## the gas-phase reaction Al(CH2CHCH2)I2 → Al(CH2CHCH)I + HI
optB88-vdW//PBE0-D3(BJ) results
remark: the same calculation in ωB97M-V missed its lab check on main-group barriers; the saddle lies below the separated products
enthalpy barrier at 298 K for one step: 200.7 kJ/mol

## the gas-phase dissociation CF3CF2CHF2 → n-C3F7 + H, parent molecule: 1,1,1,2,2,3,3-heptafluoropropane
PBE0-D3(BJ)//ωB97X-D3(BJ) results
remark: not checked against measurements
D_0: 4.13 eV

## HF2⁻ attack on a Si(OSiH3)3-OH cluster representing SiO2 with Si–O bond rupture in aqueous medium, microsolvated by 3 extra waters, 1 mol/L etchant, associative route
LC-ωPBE-D3(BJ)/SMD//B3LYP-D4 results
remark: this method missed its lab check
ΔG‡(25 °C, largest rise from reactants or any earlier minimum): 57.3 kJ/mol
log10 of the pseudo-first-order Eyring rate constant per bond in s⁻¹ at 25 °C and 1 mol/L etchant: 2.8

## wurtzite ZnO [P63mc], N on O's site, charge +1, spin 1, about C1 symmetry, nucleus: N with 4 Zn at 2.01 to 2.25 Å, part of the defect and with the most spin
DD-PBE0 on HSE06 geometries results
remark: this charge is never the stable one
isotropic hyperfine parameter A_iso of ¹⁴N: 14.9 MHz
nitrogen-14 anisotropic hyperfine parameter (A∥ − a)/2: -17.1 MHz
e²Qq/h (¹⁴N): -6.11 MHz
Voronoi spin population of the atom: 1.413 electrons

## Ir on Mg(0001) in pseudomorphic registry
rev-vdW-DF2 results
remark: the same calculation in r2SCAN+rVV10 missed its lab check on wetting
energy cost per film atom of growing monolayer 1 from strain-free bulk metal (negative when wetting is favoured): 1.42 eV
layer-resolved formation energy per atom, ML 2, relative to unstrained bulk metal: 1.12 eV
layer-resolved formation energy per atom, ML 3, relative to unstrained bulk metal: 0.60 eV
formation energy of the first monolayer per unit area, from the bulk metal and the bare substrate: 2.58 J/m2
adsorption energy per atom of the first monolayer, free-atom reference (positive = exothermic): 6.29 eV
ΔE_bury per atom (first ML beneath one substrate layer): -1.44 eV

## the gas-phase dissociative ionization e⁻ + SiMe2Ph → SiMe2⁺ + Ph + 2 e⁻
B2GP-PLYP-D3(BJ)//ωB97X-D3(BJ) results
remark: not checked against measurements
0 K thermochemical threshold energy: 10.91 eV

## gas-phase reaction CH2CHCHO → CH2CHCO + H
a collision-limit estimate on CCSD(T)//PBE0-D3(BJ) with Lindemann falloff results
remark: not checked against measurements
log10 of the upper-bound first-order rate constant (s⁻¹) at 300 °C under 100 Pa of N2: -17.6

## amorphous InGaZnO4 of low density (5.24 g/cm³), O atom (bonded to 1 In and 3 Zn at 1.93 to 2.21 Å), defect-free, quenched sample 1
LAK on r2SCAN geometries results
remark: such values missed their lab check; a learned potential made the glass
¹⁷O NMR quadrupolar coupling parameter C_Q: 1.96 MHz